Computed values

compound; symmetry; functional; lightness in the CIE L*a*b* color space; CIE 1976 a* coordinate; b*; C* value in CIELAB color space
YCo4Al; No. 216; r2SCAN meta-GGA; 81; -1; 5; 5
La3Sb2Te; No. 71; r²SCAN+rVV10; 65; -1; -1; 1
ScB2C2; No. 55; r2SCAN meta-GGA; 59; 8; 3; 8
BaPdPtGa2; No. 129; r2SCAN meta-GGA; 82; -4; 14; 15
LaYMgAg; F-43m; r2SCAN meta-GGA; 74; 3; 0.00; 3
Sc2Ru3Al2; No. 12; r2SCAN meta-GGA; 78; -1; 4; 4
Ca4Pt3Au; No. 123; r2SCAN meta-GGA; 86; -1; 9; 10
Zn2Ga8Sn; Cmmm; r2SCAN meta-GGA; 90; 0.00; 2; 2
Ca3Pd4Ga2; No. 12; r2SCAN meta-GGA; 80; 1; 8; 8
PdInBi3; No. 12; r²SCAN+rVV10; 86; 0.00; 1; 1
LaPd2; No. 63; r2SCAN meta-GGA; 73; 2; -3; 4
La5InAl5; No. 187; r2SCAN meta-GGA; 81; 0.00; 0.00; 0.00
ZrCuAuIn; No. 216; r2SCAN meta-GGA; 74; -1; -2; 2
SrNiIn; C2/m; r2SCAN meta-GGA; 77; 2; 4; 4
La3Rh4Ga4; C2/m; r2SCAN meta-GGA; 76; 3; 0.00; 3
Ti3TaC4; Cmmm; r2SCAN meta-GGA; 72; -2; -2; 2
Ca3PtCu; Pmmn; r2SCAN meta-GGA; 79; 2; 17; 17
Ta2Mo; No. 63; r2SCAN meta-GGA; 79; 1; 3; 3
Mo3Rh2N; No. 213; r2SCAN meta-GGA; 86; 0.00; 1; 2
Cs2PaTe3O12; No. 166; r2SCAN meta-GGA; 38; 0.00; -9; 9
La2Ir2Zn3; No. 12; r2SCAN meta-GGA; 76; 1; 3; 3
SrPt4Sn12; Im-3; r2SCAN meta-GGA; 79; -3; -3; 5
MnFeNiAl; No. 216; r2SCAN meta-GGA; 78; 0.00; 1; 1
Y2Rh4Cu2B; I4/mmm; r2SCAN meta-GGA; 77; 2; -3; 3
Ti4Mn3Ru; No. 123; r2SCAN meta-GGA; 76; 1; 0.00; 1
TaFe4Ni; No. 216; r2SCAN meta-GGA; 82; -1; 6; 6
Mg6Ag2Al; No. 71; r2SCAN meta-GGA; 94; -1; 0.00; 1
Sr2Cu2SbP; P-6m2; r2SCAN meta-GGA; 74; -1; 3; 3
MoPd4Au; Pmmm; r2SCAN meta-GGA; 86; 0.00; -1; 1
Sc2Ni2Al; No. 15; r2SCAN meta-GGA; 77; 3; 1; 3
Ni2ZnGe; No. 123; r2SCAN meta-GGA; 74; 1; 12; 12
CaY6Se8; Fm-3m; r²SCAN+rVV10; 33; 24; -11; 27